DFT results

## chalcopyrite BeCN2 in I-42d
hybrid DFT (HSE06) results
V/N: 6.0 Å³/atom

## RuCo2Ni in P4/mmm
BEEF-vdW results
N(E) within ~0.4 eV of EF: 1.290 states/eV per atom
spin polarisation near the Fermi level: -12.04 %
maximum local spin moment: 1.625 Bohr magnetons

## Sc3LaO6 in R3, lanthanum-site lutetium (Lu_La), 1/4 substitution
hybrid DFT (HSE06) results
calculated max. energy gap near EF: 6.049 eV
calculated E_gap (HOMO-LUMO): 6.049 eV

## (001)-oriented Ba5P4 surface in Cmce, thickness t = 12.5 Å
hybrid DFT (HSE06) results
average nearest-neighbor distance ⟨dNN⟩: 2.971 Å
slab thickness between the outermost nuclei: 10.77 Å
shortest interatomic distance: 2.250 Å

## CoAg3Cu2 in P3m1, (11-20) surface, 5.4 Å film
hybrid DFT (HSE06) results
calculated band gap Eg: 0.00 eV

## BiSb2GaTe6 in Cm, neutral Te vacancy (site 4 of 6), 30-atom cell, from the pure elements
PET-OMAD-S (machine-learned potential) results
remark: doubtful: it includes the strain energy of another functional's geometry
ΔEf: 0.89 eV

## B2 PdAl in Pm-3m, Pt substituting for Al, 6.25% Pt
hybrid DFT (HSE06) results
N(E) within ~0.4 eV of EF: 0.221 states/eV per atom

## (010)-oriented AlInN2 surface in Pna2_1, thickness t = 6.6 Å
PET-OMAD-S (machine-learned potential) results
surface energy σ: 1.82 J/m²

## (100)-oriented Zn2CdMg2S5 surface in I-4m2, thickness t = 5.9 Å
DFT-PBEsol results
ionization energy: 5.92 eV

## Ni7Pd5, (100)-oriented slab, film thickness ca. 12 Å, Miller–Bravais indices {10-12} in the hexagonal parent, Pt substitution at the outermost Pd positions
DFT-PBEsol results
calculated band gap Eg: 0.00 eV

## (101)-oriented MoHf4Ge3 surface in I4/mcm, thickness t = 9.3 Å
r²SCAN+SOC results
calculated band gap Eg: 0.00 eV

## SnHf2SSe5 in P3m1
HSE06+D3(BJ) results
calculated max. energy gap near EF: 1.140 eV
calculated E_gap (HOMO-LUMO): 1.140 eV

## B7N4P3 in Cm, sheet, 1 layer
DFT (r2SCAN) results
remark: doubtful: it includes the strain energy of another functional's geometry
formation enthalpy: -0.42 eV per atom

## Ir6TiMg5, (001)-oriented slab, approximately 13 Å thick, {110} in cubic notation, with cadmium replacing the outermost magnesium
DFT (r2SCAN) results
vacuum work function: 4.23 eV

## PdTi6Sb in Pm-3
BLYP results
N(E) within ~0.4 eV of EF: 1.204 states/eV per atom

## Zn5Se3Te2 in R3m, neutral zinc vacancy (V_Zn) (site 5 of 5), simulation box of 40 atoms
DFT (r2SCAN) results
mean radial shift ⟨Δr⟩ of the defect's first neighbours (negative if inward): -0.104 Å
largest displacement of a host atom: 0.261 Å

## aluminium oxide in Pbcn, aluminum-site antimony (Sb_Al), 1/16 substitution
DFT (LDA) results
remark: doubtful: it includes the strain energy of another functional's geometry
energy of substitution: 7.19 eV

## (100)-oriented PtRh2V surface in Ama2, thickness t = 8.6 Å
DFT (r2SCAN) results
surface energy σ: 2.31 J/m²

## (010)-oriented SnZrCa2S6 surface in P2_1/c, thickness t = 3.5 Å
DFT-PBEsol results
average nearest-neighbor distance ⟨dNN⟩: 2.471 Å
slab thickness between the outermost nuclei: 2.409 Å
shortest interatomic distance: 2.318 Å

## (100)-oriented In2Ti surface in Cmmm, thickness t = 8.5 Å
r²SCAN+SOC results
vacuum work function: 4.33 eV

## (11-20)-oriented Cu2SrSe2 surface in P-3m1, thickness t = 10.3 Å
WC results
ionization energy: 3.72 eV

## Bi2Sr2KCs in P4mm
DFT-PBEsol results
me*: 0.16 m_0

## (010)-oriented wurtzite-derived zinc titanium nitride surface, thickness t = 6.5 Å
r²SCAN+rVV10 results
ionization energy: 4.54 eV

## (10-11)-oriented GaFe6 surface in R-3m, thickness t = 10.2 Å
DFT-PBEsol results
surface energy σ: 2.94 J/m²

## LaInF6 in Fm-3m, Cl substituting for F, 1 in 24
WC results
remark: doubtful: it includes the strain energy of another functional's geometry
energy of substitution: 1.99 eV

## Mo2VTiN4 in P-6m2
r²SCAN+SOC results
N(E) within ~0.2 eV of EF: 0.402 states/eV per atom

## Ga6InAs7 in Imm2, gallium-site beryllium (Be_Ga) (site 2 of 3), 1/12 substitution
PET-OMat-S (machine-learned potential) results
energy of substitution: 0.45 eV

## ZnCaO2 in Pnma, neutral oxygen vacancy (V_O) (5-fold site), simulation box of 32 atoms
SG4 results
calculated max. energy gap near EF: 1.621 eV
calculated E_gap (HOMO-LUMO): 1.621 eV

## Ga4InAsSb4 in Cm
PET-MAD-S 1.6 (machine-learned potential) results
frequency of the lowest Γ-point optical mode (negative values denote imaginary frequencies): 45.28 cm-1

## Rh9MoTa2 in P4/mmm, neutral molybdenum vacancy (V_Mo), pure-element reservoirs, 48-atom supercell
hybrid DFT (HSE06) results
remark: doubtful: it includes the strain energy of another functional's geometry
ΔEf: 2.31 eV

## La3Pt2NiSn3, (10-10) film, about 13 Å thick (on the ordered crystal's own axes)
HISS results
vacuum work function: 2.82 eV

## TaZr3Ca4N8 in R-3m, zirconium-site hafnium (Hf_Zr), 1/6 substitution
optB88-vdW results
N(E) within ~0.4 eV of EF: 0.132 states/eV per atom